Task: estimate the harmonic transition-state theory on RPBE//rev-vdW-DF2 result for Al–N(CH3)2 bond scission in Al(N(CH3)2)2Cl* yielding Al(N(CH3)2)Cl* and N(CH3)2* on the Al/Ni-terminated NiAl(110) slab (remark: close to its periodic image, so may depend on the cell's size).
Answer: log10 k_fwd (s⁻¹) at 200 °C 5.9, log10 k_fwd (s⁻¹) at 300 °C 7.3, log10 k_fwd (s⁻¹) at 400 °C 8.3, log₁₀(k_−1/s⁻¹), reverse step, per site with θ = 1 for each reacting adsorbate, T = 300 °C 10.5 and common logarithm of the reaction probability per molecule striking the surface from the gas at 300 °C -4.0

Q: What does harmonic transition-state theory on RPBE//rev-vdW-DF2 give for SiHF* → SiH* + F* on the Si-terminated CoSi2(111) surface?
A: The log10 k_fwd (s⁻¹) at 200 °C is 1.7, the log10 k_fwd (s⁻¹) at 300 °C is 3.6, the log10 k_fwd (s⁻¹) at 400 °C is 4.9 and the log₁₀(k_−1/s⁻¹), reverse step, per site with θ = 1 for each reacting adsorbate, T = 300 °C is 4.6.

Task: estimate the harmonic transition-state theory on r2SCAN+rVV10//rev-vdW-DF2 result for the reaction Ru(chd)(CO)2* → Ru(CO)2* + chd* on Ru(10-15) (chd: 1,3-cyclohexadiene) (remark: the same calculation in rev-vdW-DF2 missed its lab check on barriers; the barrier may be far too high, as the path may not begin at the reactant's lowest pose).
Answer: log10 k_fwd (s⁻¹) at 200 °C 4.8, log10 k_fwd (s⁻¹) at 300 °C 6.4, log10 k_fwd (s⁻¹) at 400 °C 7.5 and log₁₀(k_−1/s⁻¹), reverse step, per site with θ = 1 for each reacting adsorbate, T = 300 °C 3.4

Task: estimate the harmonic transition-state theory on r2SCAN+rVV10//rev-vdW-DF2 result for O transfer from adsorbed CH3O to the Ni/Si-terminated NiSi(010) surface (unit cell with b < a < c) to give CH3* and O* (remark: the same calculation in rev-vdW-DF2 missed its lab check on barriers).
Answer: log10 k_fwd (s⁻¹) at 200 °C 0.2, log10 k_fwd (s⁻¹) at 300 °C 2.6, log10 k_fwd (s⁻¹) at 400 °C 4.3 and log₁₀(k_−1/s⁻¹), reverse step, per site with θ = 1 for each reacting adsorbate, T = 300 °C -9.7

Q: What does harmonic transition-state theory on r2SCAN+rVV10//rev-vdW-DF2 give for surface decomposition of C2H5* to CH3CH* + H* on the Si termination of TiSi2(111) in the C54 phase (remark: the same calculation in rev-vdW-DF2 missed its lab check on barriers)?
A: The log10 k_fwd (s⁻¹) at 200 °C is 4.3, the log10 k_fwd (s⁻¹) at 300 °C is 5.8, the log10 k_fwd (s⁻¹) at 400 °C is 6.8 and the log₁₀(k_−1/s⁻¹), reverse step, per site with θ = 1 for each reacting adsorbate, T = 300 °C is 9.1.

Task: estimate the harmonic transition-state theory on RPBE//rev-vdW-DF2 result for the reaction cyclo[CH2CH2CHCHCH]* → CpH* + H* on Sc/Si-terminated ScSi(010) (axes c < a < b) (remark: the barrier may be too low, as DFT didn't follow the whole path).
Answer: log10 k_fwd (s⁻¹) at 200 °C 3.6, log10 k_fwd (s⁻¹) at 300 °C 5.2, log10 k_fwd (s⁻¹) at 400 °C 6.3 and log₁₀(k_−1/s⁻¹), reverse step, per site with θ = 1 for each reacting adsorbate, T = 300 °C 7.0

Q: What does harmonic transition-state theory on r2SCAN+rVV10//rev-vdW-DF2 give for cyclo[CCCHCHCCHCHCH](ads) → CCHCHCHCCHCHC(ads) on Rh(111) (remark: the same calculation in rev-vdW-DF2 missed its lab check on barriers; the slab's lower magnetic state isn't used)?
A: The log10 k_fwd (s⁻¹) at 200 °C is 3.2, the log10 k_fwd (s⁻¹) at 300 °C is 4.9, the log10 k_fwd (s⁻¹) at 400 °C is 6.2 and the decadic logarithm of the backward rate coefficient in s⁻¹ at 300 °C is -1.6.

Task: estimate the harmonic transition-state theory on optB88-vdW//rev-vdW-DF2 result for the reaction CH3OH* → CH3* + OH* on Co(0001) (remark: the same calculation in rev-vdW-DF2 missed its lab check on barriers; the path may rise further; a lower path, on which other bonds change too, may exist; only an estimate, as no saddle converged).
Answer: log10 k_fwd (s⁻¹) at 200 °C 2.1, log10 k_fwd (s⁻¹) at 300 °C 3.7, log10 k_fwd (s⁻¹) at 400 °C 4.9, log₁₀(k_−1/s⁻¹), reverse step, per site with θ = 1 for each reacting adsorbate, T = 300 °C -4.0 and common logarithm of the reaction probability per molecule striking the surface from the gas at 300 °C -7.2

Task: estimate the harmonic transition-state theory on optB88-vdW//rev-vdW-DF2 result for the reaction Ir(cyclo[C(CHCH3)CHCHCHCH])(cod)* → Ir(cod)* + cyclo[C(CHCH3)CHCHCHCH]* on Al/Ir-terminated IrAl(110) (cod: 1,5-cyclooctadiene) (remark: the same calculation in rev-vdW-DF2 missed its lab check on barriers).
Answer: log10 k_fwd (s⁻¹) at 200 °C 12.9, log10 k_fwd (s⁻¹) at 300 °C 13.0, log10 k_fwd (s⁻¹) at 400 °C 13.1 and log₁₀(k_−1/s⁻¹), reverse step, per site with θ = 1 for each reacting adsorbate, T = 300 °C 3.1

Task: estimate the harmonic transition-state theory on r2SCAN+rVV10//rev-vdW-DF2 result for CHNH* decomposition to CH* + NH* on an Al-terminated γ-TiAl(110) slab (remark: the same calculation in rev-vdW-DF2 missed its lab check on barriers; the slab's lower magnetic state isn't used).
Answer: log10 k_fwd (s⁻¹) at 200 °C 10.0, log10 k_fwd (s⁻¹) at 300 °C 10.6, log10 k_fwd (s⁻¹) at 400 °C 11.1 and log₁₀(k_−1/s⁻¹), reverse step, per site with θ = 1 for each reacting adsorbate, T = 300 °C -3.5

Task: estimate the harmonic transition-state theory on optB88-vdW//rev-vdW-DF2 result for the reaction AlH(Me-amd)* → Al(Me-amd)* + H* on Al/Sc-terminated Al3Sc(111) (Me-amd: N,N'-dimethylacetamidinate) (remark: the same calculation in rev-vdW-DF2 missed its lab check on barriers).
Answer: log10 k_fwd (s⁻¹) at 200 °C 7.3, log10 k_fwd (s⁻¹) at 300 °C 8.4, log10 k_fwd (s⁻¹) at 400 °C 9.2 and log₁₀(k_−1/s⁻¹), reverse step, per site with θ = 1 for each reacting adsorbate, T = 300 °C 10.7

Q: What does harmonic transition-state theory on r2SCAN+rVV10//rev-vdW-DF2 give for the reaction SiH3CH3* → CH3* + SiH3* on Mo(110) (remark: the same calculation in rev-vdW-DF2 missed its lab check on barriers; it probably has a faster way to split)?
A: The log10 k_fwd (s⁻¹) at 200 °C is 7.9, the log10 k_fwd (s⁻¹) at 300 °C is 8.9, the log10 k_fwd (s⁻¹) at 400 °C is 9.5, the log₁₀(k_−1/s⁻¹), reverse step, per site with θ = 1 for each reacting adsorbate, T = 300 °C is 3.0 and the common logarithm of the reaction probability per molecule striking the surface from the gas at 300 °C is 0.0.

Task: estimate the harmonic transition-state theory on r2SCAN+rVV10//rev-vdW-DF2 result for the reaction of adsorbed SiH4 with adsorbed Br to form adsorbed SiH3 and adsorbed HBr on the Si-terminated (112) surface of WSi2 in the tetragonal structure (remark: the same calculation in rev-vdW-DF2 missed its lab check on barriers).
Answer: log10 of the forward rate constant in site⁻¹ s⁻¹ at 200 °C and unit coverages -2.5, log10 of the forward rate constant in site⁻¹ s⁻¹ at 300 °C and unit coverages -0.1, log10 of the forward rate constant in site⁻¹ s⁻¹ at 400 °C and unit coverages 1.6 and log₁₀(k_−1/s⁻¹), reverse step, per site with θ = 1 for each reacting adsorbate, T = 300 °C 6.7

Q: What does harmonic transition-state theory on rev-vdW-DF2 give for the step NH* + O* → OH* + N* on the (111) facet of Cu (remark: this method missed its lab check on barriers)?
A: The log10 of the forward rate constant in site⁻¹ s⁻¹ at 200 °C and unit coverages is -1.7, the log10 of the forward rate constant in site⁻¹ s⁻¹ at 300 °C and unit coverages is 0.9, the log10 of the forward rate constant in site⁻¹ s⁻¹ at 400 °C and unit coverages is 2.8 and the log₁₀(k_−1/s⁻¹), reverse step, per site with θ = 1 for each reacting adsorbate, T = 300 °C is 6.4.

Task: estimate the harmonic transition-state theory on r2SCAN+rVV10//rev-vdW-DF2 result for CCHCHCHC(C)O* → CCHCHCC(C)O* + H* on Ir(211) (remark: the same calculation in rev-vdW-DF2 missed its lab check on barriers).
Answer: log10 k_fwd (s⁻¹) at 200 °C 6.2, log10 k_fwd (s⁻¹) at 300 °C 7.4, log10 k_fwd (s⁻¹) at 400 °C 8.3 and log₁₀(k_−1/s⁻¹), reverse step, per site with θ = 1 for each reacting adsorbate, T = 300 °C 4.1

Q: What does harmonic transition-state theory on optB88-vdW//rev-vdW-DF2 give for the reaction HCHO* → HCO* + H* on Al-terminated Al3Ta(110) (remark: the same calculation in rev-vdW-DF2 missed its lab check on barriers)?
A: The log10 k_fwd (s⁻¹) at 200 °C is 4.1, the log10 k_fwd (s⁻¹) at 300 °C is 5.8, the log10 k_fwd (s⁻¹) at 400 °C is 6.9 and the common logarithm of the reaction probability per molecule striking the surface from the gas at 300 °C is 0.0.

Task: estimate the harmonic transition-state theory on RPBE//rev-vdW-DF2 result for the reaction Mo(OH)* + H* → Mo* + H2O* on Si-terminated tetragonal MoSi2(112) (remark: the saddle is only one stage's, and another may be higher; DFT didn't follow the whole path).
Answer: log10 of the forward rate constant in site⁻¹ s⁻¹ at 200 °C and unit coverages -5.3, log10 of the forward rate constant in site⁻¹ s⁻¹ at 300 °C and unit coverages -2.2, log10 of the forward rate constant in site⁻¹ s⁻¹ at 400 °C and unit coverages 0.0 and log₁₀(k_−1/s⁻¹), reverse step, per site with θ = 1 for each reacting adsorbate, T = 300 °C 12.7

Q: What does harmonic transition-state theory on optB88-vdW//rev-vdW-DF2 give for the bond-breaking step that turns adsorbed Ti(NH)I4 into adsorbed Ti(NH)I3 plus iodine adatom on N/Ti-terminated TiN(100) (remark: the same calculation in rev-vdW-DF2 missed its lab check on barriers; the barrier may be too low, as DFT didn't follow the whole path)?
A: The log10 k_fwd (s⁻¹) at 200 °C is 9.9, the log10 k_fwd (s⁻¹) at 300 °C is 10.3, the log10 k_fwd (s⁻¹) at 400 °C is 10.6 and the log₁₀(k_−1/s⁻¹), reverse step, per site with θ = 1 for each reacting adsorbate, T = 300 °C is 0.5.

Q: What does harmonic transition-state theory on r2SCAN+rVV10//rev-vdW-DF2 give for the decomposition SiHI2* → SiI2* + H* over Ni-terminated δ-Ni2Si(100), indexed with b < a < c (remark: the same calculation in rev-vdW-DF2 missed its lab check on barriers)?
A: The log10 k_fwd (s⁻¹) at 200 °C is 7.9, the log10 k_fwd (s⁻¹) at 300 °C is 8.9 and the log10 k_fwd (s⁻¹) at 400 °C is 9.6.

Task: estimate the harmonic transition-state theory on rev-vdW-DF2 result for the reaction Al(CH2CHCH2)I2* → Al(CH2CHCH2)I* + I* on Al/Rh-terminated RhAl(110) (remark: this method missed its lab check on barriers).
Answer: log10 k_fwd (s⁻¹) at 200 °C 12.4, log10 k_fwd (s⁻¹) at 300 °C 12.4, log10 k_fwd (s⁻¹) at 400 °C 12.4, log₁₀(k_−1/s⁻¹), reverse step, per site with θ = 1 for each reacting adsorbate, T = 300 °C 11.8 and common logarithm of the reaction probability per molecule striking the surface from the gas at 300 °C 0.0

Q: What does harmonic transition-state theory on optB88-vdW//rev-vdW-DF2 give for the reaction NbF5* + SiCl3* → NbF4* + SiCl3F* on the Si-terminated NbSi2(10-12) surface (remark: the same calculation in rev-vdW-DF2 missed its lab check on barriers; further bonds break past the saddle)?
A: The log10 of the forward rate constant in site⁻¹ s⁻¹ at 200 °C and unit coverages is 8.4, the log10 of the forward rate constant in site⁻¹ s⁻¹ at 300 °C and unit coverages is 9.2, the log10 of the forward rate constant in site⁻¹ s⁻¹ at 400 °C and unit coverages is 9.8 and the log₁₀(k_−1/s⁻¹), reverse step, per site with θ = 1 for each reacting adsorbate, T = 300 °C is 6.1.

Task: estimate the harmonic transition-state theory on optB88-vdW//rev-vdW-DF2 result for CH2CCHCCH2* → CH2CCHCCH* + H* on the Al-terminated RuAl(100) surface (remark: the same calculation in rev-vdW-DF2 missed its lab check on barriers).
Answer: log10 k_fwd (s⁻¹) at 200 °C 1.4, log10 k_fwd (s⁻¹) at 300 °C 3.3, log10 k_fwd (s⁻¹) at 400 °C 4.6 and log₁₀(k_−1/s⁻¹), reverse step, per site with θ = 1 for each reacting adsorbate, T = 300 °C 6.5

Task: estimate the harmonic transition-state theory on optB88-vdW//rev-vdW-DF2 result for the reaction cyclo[CH2CH2CH2CHCH]* → cyclo[CH2CH2CHCHCH]* + H* on Si-terminated TiSi(210) (axes b < c < a) (remark: the same calculation in rev-vdW-DF2 missed its lab check on barriers).
Answer: log10 k_fwd (s⁻¹) at 200 °C 4.7, log10 k_fwd (s⁻¹) at 300 °C 6.0, log10 k_fwd (s⁻¹) at 400 °C 6.9, log₁₀(k_−1/s⁻¹), reverse step, per site with θ = 1 for each reacting adsorbate, T = 300 °C 9.8 and common logarithm of the reaction probability per molecule striking the surface from the gas at 300 °C -3.4

Q: What does harmonic transition-state theory on rev-vdW-DF2 give for the reaction SiN(C(CH3)(NCH3))(CH3)* → Me-amd* + Si* on Ni(111) (Me-amd: N,N'-dimethylacetamidinate) (remark: this method missed its lab check on barriers)?
A: The log10 k_fwd (s⁻¹) at 200 °C is 9.1, the log10 k_fwd (s⁻¹) at 300 °C is 9.6, the log10 k_fwd (s⁻¹) at 400 °C is 10.0 and the log₁₀(k_−1/s⁻¹), reverse step, per site with θ = 1 for each reacting adsorbate, T = 300 °C is 10.5.

Task: estimate the harmonic transition-state theory on rev-vdW-DF2 result for bond cleavage in Ta(NH2)I3* yielding Ta(NH)I3* + H* on ε-TaN(10-11) terminated by N atoms (remark: this method missed its lab check on barriers; the barrier may be far too high, as the path may not begin at the reactant's lowest pose; no saddle was found on the path; a reactant or product has no intact minimum; further bonds break past the saddle).
Answer: log10 k_fwd (s⁻¹) at 200 °C 7.0, log10 k_fwd (s⁻¹) at 300 °C 8.2 and log10 k_fwd (s⁻¹) at 400 °C 9.0

Task: estimate the harmonic transition-state theory on rev-vdW-DF2 result for the reaction (EtCp)* → cyclo[C(CHCH3)CHCHCHCH]* + H* on Si-terminated NiSi2(111) (remark: this method missed its lab check on barriers).
Answer: log10 k_fwd (s⁻¹) at 200 °C 5.7, log10 k_fwd (s⁻¹) at 300 °C 6.8, log10 k_fwd (s⁻¹) at 400 °C 7.6 and log₁₀(k_−1/s⁻¹), reverse step, per site with θ = 1 for each reacting adsorbate, T = 300 °C 3.7

Q: What does harmonic transition-state theory on optB88-vdW//rev-vdW-DF2 give for the transfer of one hydrogen atom from adsorbed CH2C(CH2)NH2 to the Mo/N-terminated β-Mo2N(001) surface to leave adsorbed CH2C(CH)NH2 (remark: the same calculation in rev-vdW-DF2 missed its lab check on barriers; the program warned about an electronic state)?
A: The log10 k_fwd (s⁻¹) at 200 °C is 7.9, the log10 k_fwd (s⁻¹) at 300 °C is 8.7, the log10 k_fwd (s⁻¹) at 400 °C is 9.3 and the log₁₀(k_−1/s⁻¹), reverse step, per site with θ = 1 for each reacting adsorbate, T = 300 °C is 6.3.